CaMg8Y3 (P3m1), neutral interstitial C atom, periodic cell with 36 atoms by HSEsol => electronic DOS in a window of about ±0.4 eV centered on the Fermi energy 0.654 states/eV per atom
Y2RuIr3Si4 (C222), In replacing Si (site 2 of 3), 1 out of 12 by GGA-PBEsol => electronic DOS in a window of about ±0.4 eV centered on the Fermi energy 0.494 states/eV per atom
Mg2RhAl3 (P63/mmc) by LDA => electronic DOS in a window of about ±0.4 eV centered on the Fermi energy 0.400 states/eV per atom
CaCu3S3 (R-3), neutral S self-interstitial, periodic cell with 28 atoms by GGA-PBEsol => electronic DOS in a window of about ±0.4 eV centered on the Fermi energy 0.527 states/eV per atom
Ba3SrMg8 (R3m), Li substituting for Mg (site 4 of 4), 1 in 32 by GGA-PBEsol => electronic DOS in a window of about ±0.4 eV centered on the Fermi energy 0.872 states/eV per atom
Ca3AuSn3Ge2 (P31m), Na substituting for Ca, 1 in 9 by HISS => electronic DOS in a window of about ±0.4 eV centered on the Fermi energy 0.307 states/eV per atom
ZrTa5NiGe2 (Amm2) by OFR2 => electronic DOS in a window of about ±0.4 eV centered on the Fermi energy 0.468 states/eV per atom
BaSnZnSb2 (Cc) by AM05 => electronic DOS in a window of about ±0.4 eV centered on the Fermi energy 0.139 states/eV per atom
Ti6Cr2C3N5 (P1) by LDA => electronic DOS in a window of about ±0.4 eV centered on the Fermi energy 0.378 states/eV per atom, spin polarisation of the electronic states near the Fermi level 1.98 %, largest atomic spin magnetic moment 1.933 μB
YSi3 (I4/mmm) by LDA => electronic DOS in a window of about ±0.4 eV centered on the Fermi energy 0.381 states/eV per atom
ZrTi3Pt4Si4 (Pm), neutral Zr-on-Pt antisite (site 2 of 4), 24-atom cell by r²SCAN => electronic DOS in a window of about ±0.4 eV centered on the Fermi energy 0.479 states/eV per atom
MgZr3Pd12 (P4/mmm), neutral missing Zr atom (site 1 of 2), periodic cell with 32 atoms by r2SCAN-L => electronic DOS in a window of about ±0.4 eV centered on the Fermi energy 0.709 states/eV per atom
Sn5Ge7 (P2), neutral missing Ge atom (site 2 of 4), periodic cell with 24 atoms by GGA-PBEsol => electronic DOS in a window of about ±0.4 eV centered on the Fermi energy 0.262 states/eV per atom
CaY2Cu2Al7 (R-3m), Cd replacing Al (6-fold site), 1 out of 28 by HSE => electronic DOS in a window of about ±0.4 eV centered on the Fermi energy 0.315 states/eV per atom
Zr6RuBi2 (P31m), neutral antisite Ru on the Bi sublattice, periodic cell with 27 atoms by HSEsol => electronic DOS in a window of about ±0.4 eV centered on the Fermi energy 0.731 states/eV per atom
MgTaNi2 (P4/mmm), Nb replacing Ta, 1 out of 8 by r²SCAN => electronic DOS in a window of about ±0.4 eV centered on the Fermi energy 0.622 states/eV per atom
MnCo4In (F-43m) by LDA => electronic DOS in a window of about ±0.4 eV centered on the Fermi energy 1.141 states/eV per atom, spin polarisation of the electronic states near the Fermi level -60.94 %, largest atomic spin magnetic moment 3.717 μB
VHf3TaS10 (P3m1) by LDA => electronic DOS in a window of about ±0.4 eV centered on the Fermi energy 0.331 states/eV per atom, spin polarisation of the electronic states near the Fermi level 40.76 %, largest atomic spin magnetic moment 1.107 μB
Mo6C5 (C2/m) by HSE => electronic DOS in a window of about ±0.4 eV centered on the Fermi energy 0.487 states/eV per atom
Zr5AgSn3 (P63/mcm) by OFR2 => electronic DOS in a window of about ±0.4 eV centered on the Fermi energy 0.739 states/eV per atom
omega-Ti, substitutional Mn atom (11-fold site), 1 out of 36 by HSE => electronic DOS in a window of about ±0.4 eV centered on the Fermi energy 0.620 states/eV per atom
uraninite (UO2) by v2-sregTM (remark: doubtful) => electronic DOS in a window of about ±0.4 eV centered on the Fermi energy 1.472 states/eV per atom, spin polarisation of the electronic states near the Fermi level 92.50 %
Y4AlS3 (Cmmm) by LDA => electronic DOS in a window of about ±0.4 eV centered on the Fermi energy 0.380 states/eV per atom
Hf2Ni9Sn (P4/mmm), neutral antisite Ni on the Sn sublattice, periodic cell with 48 atoms by r²SCAN => electronic DOS in a window of about ±0.4 eV centered on the Fermi energy 0.597 states/eV per atom, spin polarisation of the electronic states near the Fermi level -19.10 %, net spin magnetization integrated over the cell 2.288 μB, largest atomic spin magnetic moment 1.047 μB